{"compound": "Ir2RhTe3S6", "space_group": "No. 12", "method": "DFT-PBEsol", "mean bond length at the Rh site for 6-fold coordination [angstrom]": 2.354, "mean bond length at the Ir site for 6-fold coordination [angstrom]": 2.354}